GGA-PBEsol run on SrCaTi2O6 [I-42m] finished: calculated band gap = 2.23 eV